Simulation summary

With DD-RSH-CAM, we obtain for Er on C's site in Si2CN4 [Aea2] (remark: a charge may not be stable; an unsure finite-size correction; the carriers may be the host's own; this method missed its lab check; 4f levels left out) a transition level (4-/5-) above E_v of 7.38 eV and a transition level (4-/5-) below E_c of 0.08 eV.
Calculations on an O atom (neighbours Zn at 1.91 Å (which has 4 O), Zn at 1.99 Å (4 O), Zn at 2.02 Å (4 O), Zn at 2.49 Å (5 O)) in amorphous Ga-Zn mixed oxide with a molar Ga-to-Zn ratio of 1:5 (defect-free, melt-quenched sample 7, broadened by 1 eV, energy scale aligned to the experimental peak of ZnO) with r²SCAN with half a core hole (remark: such values missed their lab check; a learned potential made the glass) yield an O K-edge absorption threshold (taken at a cross-section of 0.25 Mb) of 531.26 eV, an O K-edge XAS centroid (528–548 eV) of 538.36 eV, a 1st peak energy in O K-XANES (of 2 peaks) of 533.9 eV and a photon energy of O K-edge absorption peak 2 of 2 of 537.4 eV.
With r2SCAN, we obtain for a Zn atom (bonded to 4 O; to 5 O without the defect; 3.68 Å from the defect) at an O vacancy with one H 3.7 Å away (charge -1; as H on metal; the missing O was bonded to 1 Ga and 3 Zn; the metals nearest to the vacant site are Ga at 1.3 Å, Ga at 1.7 Å, Zn at 2.3 Å, Zn at 3.3 Å and Zn at 3.4 Å) in a-InGaZnO (In:Ga:Zn = 1:3:6) (remark: not checked against measurements; a learned potential made the glass; metals trap two of the electrons, and in HSE06 such forms are almost never as stable as charge +1; without the cell's charged background, about 0.2 eV higher per unit of positive charge; with the core hole its sign may differ) a Zn 1s binding energy shift in the initial-state approximation, relative to the Zn mean in the pristine film of 0.46 eV and an initial-state Zn 1s core-level binding energy shift relative to the same atom in the defect-free structure of 0.27 eV.
With LC-ωPBE-D3(BJ)/SMD//B3LYP-D4, we obtain for the cleavage of the Si–O bond in the cluster model Si(NH2)3–OSiH3 of silicon oxynitride by OH⁻ and N(CH3)4⁺ in water (with 3 extra water molecules treated explicitly, 1 mol L⁻¹ preassembled etchant, via an associative pathway) (remark: this method missed its lab check) a ΔG of the reactant complex vs. separated reactants (25 °C) of 19.0 kJ/mol, a ΔG at 25 °C from the separated reactants to the first transition state (Si–O bond formation with hydrogen transfer) of 59.7 kJ/mol, a Gibbs free energy of the intermediate (adduct) relative to the separated reactants at 25 °C of 23.4 kJ/mol, a ΔG(isolated reactants → transition state 2) for cleavage of the Si–O bond at 25 °C of 44.8 kJ/mol and a Gibbs free energy of the product complex relative to the separated reactants at 25 °C of -8.1 kJ/mol.
Calculations on a primary knock-on gallium atom in As2GaIn (CuAu-type ordered zincblende, As_4 first-neighbour shell, 144 atoms, T = 0 K, direction about 3° from [111] and 5° to the closest bond, passing 0.2 Å from the As atom 2.5 Å ahead) with r²SCAN molecular dynamics yield a maximum excursion d_max of the primary knock-on atom (PKA) following a recoil of 6.91 eV of 0.94 Å, a maximum excursion d_max of the primary knock-on atom (PKA) following a recoil of 8.29 eV of 0.89 Å, a maximum excursion d_max of the primary knock-on atom (PKA) following a recoil of 9.95 eV of 0.94 Å, a maximum excursion d_max of the primary knock-on atom (PKA) following a recoil of 11.9 eV of 0.99 Å, a maximum excursion d_max of the primary knock-on atom (PKA) following a recoil of 13.1 eV of 1.02 Å and a maximum excursion d_max of the primary knock-on atom (PKA) following a recoil of 14.3 eV of 1.05 Å.
Calculations on the reaction Ru(chd)(CO)3* → Ru(chd)(CO)2* + CO* on Ru(10-15) precovered with 5.9 NH per nm² (1.69 nm² cell, chd: 1,3-cyclohexadiene) with RPBE//rev-vdW-DF2 (remark: the layer rearranges into a higher form than its reference, and a lower one may exist; the search may have missed a lower arrangement of the layer; the clean surface was searched harder than the layer; it binds differently on the clean surface) yield a TS energy shift, covered minus clean surface, gas-referenced of 1.11 eV.
Calculations on Zr(NMe2)4 adsorbed on bare Cu2O(111) (coverage 0.81 per nm², intact) with r²SCAN+rVV10 yield a surface preparation energy (distortion to the adsorption geometry) of 1.18 eV, an E_def(adsorbate) of 2.76 eV, an interaction energy of the deformed adsorbate and surface of -8.04 eV and a nonlocal dispersion contribution to the adsorption energy of -1.08 eV.
With DD-RSH-CAM, we obtain for interstitial Co in zinc-blende ZnS [F-43m] (remark: a lower state may be missing; this method missed its lab check on levels) a ZPL for capture of a valence-band hole (initial charge state +1) of 2.11 eV, a relaxation energy E_rel (hole capture, initial charge +1) of 0.71 eV, an emission peak energy for radiative hole capture in charge state +1 of 1.39 eV and a PL band width W(300 K) for hole capture by the +1 state of 0.47 eV.
With HSE06, we obtain for tetragonal (P42/nmc) ZrO2 with Y on 6.25% of the cation sites and W on 3.12% of the cation sites (stress-free, one quasi-random Zr29Y2WO64 cell) (remark: not checked against measurements) a calculated bandgap energy (counting any defect levels) of 4.56 eV.
With r²SCAN+rVV10, we obtain for the reaction Si-N + H2 → Si-H + H-N of one molecule with one Si-N bond in hydrogenated amorphous silicon carbonitride (SiCN:H) with 21% H (modelled as Si46N32C26H28) (at one 1.84 Å bond picked for a low product, with the attacked Si bonded to 1 N and 3 C, and the leaving N to 3 Si at angles of 84° and 132° to the bond) (remark: this method missed its lab check on reaction energies; the glass is a bond-switching model; this glass's gap and easiest reactions may be those of defects) an energy of reaction from the separated gas molecule and glass, negative when energetically favored of -0.89 eV.
With LAK on r²SCAN geometries, we obtain for an O atom (bonded to 1 In and 2 Zn; 3.94 Å from the defect) at an O vacancy (charge 0; the missing O was bonded to 2 In and 2 Zn; nearest metals Zn at 1.7 Å, In at 2.1 Å, In at 2.1 Å, Zn at 2.7 Å and Zn at 3.3 Å) in amorphous In-Zn mixed oxide with a molar In-to-Zn ratio of 1:2 (remark: such values missed their lab check; a learned potential made the glass; it may ionize in a larger cell) an electric quadrupole coupling constant C_Q of the O-17 nucleus of 4.35 MHz.
With LDA, we obtain for rock salt GaN with Cr on 25% of the cation sites (stress-free, one quasi-random Ga36Cr12N48 cell) (remark: the same calculation in r2SCAN+rVV10 missed its lab check; a structure has almost no gap, so the k-mesh may be too coarse; an electronic state is unsure) an energy referenced to the wurtzite polymorph of 440.0 meV per formula unit.